Calculated properties

amorphous InGaZnO_x (In/Ga/Zn molar ratio 3/1/1), Zn atom (neighbours O at 1.92, 1.93 and 1.98 Å; H at 1.75 Å; nearest metal Ga at 2.96 Å; 1.75 Å from the defect) at an O vacancy holding two H (charge 0; as two H on metals; the missing O was bonded to 4 In; nearest metals In at 2.1 Å, In at 2.2 Å, In at 2.4 Å, In at 2.6 Å and In at 3.8 Å); LAK ΔSCF on r2SCAN geometries (remark: not checked against measurements; a learned potential made the glass; the structure isn't a minimum in HSE06); core-level Zn 2p binding-energy shift (relative to its element's mean in the defect-free film): 0.02 eV
Tl-doped Si3Ge (P-4m2, 2.08% of Si sites substituted, 7.5×10²⁰ cm⁻³), ordered alloy, periodic array of neutral dopants, site beside 2 Si and 2 Ge, at the undoped r2SCAN lattice, site symmetry mm2, no spin-orbit coupling; TASK on r2SCAN geometries (remark: the same calculation in HSE06 missed its lab check; another form is close in energy, and other methods may prefer it; the mass is rough, as the band is strongly mixed); optical effective mass of the holes: 0.335 m_e; unscreened plasma energy: 1.76 eV
formation of [MoO2(C3H2O4)(C3H3O4)(OH)]²⁻ from [MoO3(C3H2O4)(H2O)]²⁻ and C3H4O4 in aqueous solution with release of H2O, ligand, in any protonation state: malonate; LC-ωPBE-D3(BJ)/SMD//B3LYP-D4 with no outer waters (remark: not checked against measurements, and ωB97M-V/SMD's mean absolute error on binding constants is 9.3 log units); log10 of the equilibrium constant at 25 °C: 6.1
gaseous SiCl3(acac), name: (acetylacetonato)trichlorosilane; binary-encounter-Bethe (BEB) theory on G0W0 levels//ωB97X-D3(BJ) (remark: not checked against measurements); electron energy at the peak of the ionization cross section: 74 eV
hydroxylated monoclinic HfO2(001), with 7.6 bridging OH per nm², then modified (OH replaced by F: 0.9 per nm²), recoil ejection of Hf from the surface, kick along the outward normal to the Hf atom, which has 5 Hf-O and 1 Hf-F bonds to the surface and lies 1.75 Å below the highest atom, 1.06 nm² cell at 0 K, one trajectory after a recoil of 17.22 eV, the departing fragment being the kicked atoms with any ligands that hung on them, less any that have broken away; r2SCAN molecular dynamics (remark: may be off, as the trajectory didn't conserve energy well); rise of the departing fragment (at 13.3 fs): 0.56 Å; rise of the departing fragment (at 25.3 fs): 1.01 Å; rise of the departing fragment (at 40.3 fs): 1.50 Å; rise of the departing fragment (at 58.3 fs): 2.03 Å; rise of the departing fragment (at 77.8 fs): 2.52 Å; rise of the departing fragment (at 103.3 fs): 3.01 Å
elementary step HCOOH* ⟶ COOH* + H* on an Ir(111) surface precovered with hexafluoroacetylacetonate at 1.9 nm⁻², 1.61 nm² cell, hfac: hexafluoroacetylacetonate; optB88-vdW//rev-vdW-DF2 (remark: the same calculation in rev-vdW-DF2 missed its lab check on clean surfaces' barriers; the clean surface's cell may differ in width); energy of the transition state less that on the clean surface, both relative to the gas: -0.02 eV
(001)-oriented anatase TiO2 after surface hydroxylation (4.7 × 10¹⁴ terminal OH groups/cm²), surface O atom (bonded to 2 H and Ti; donating an H bond to Br, donating an H bond to O; 0.1 Å above the adsorbate-free surface's top heavy atom) beside reacted HBr (split into Br (with no bond to the surface) and H (on O)), coverage 0.78 per nm²; HSE06 ΔSCF on r2SCAN+rVV10 geometries (remark: its lab check passed, but had no case like this; the real surface's full reconstruction is left out; other products may be lower); core-level O 1s binding energy (from the vacuum level of the adsorbate-free surface, calibrated to one measured line): 537.51 eV; core-level O 1s binding-energy shift (relative to the substrate's own line): 1.75 eV
RhAl (space group Pm-3m), point defect Co_Rh; PBEsol on r2SCAN geometries (remark: not checked against measurements); solution energy (against bulk Co and bulk Rh): 1.11 eV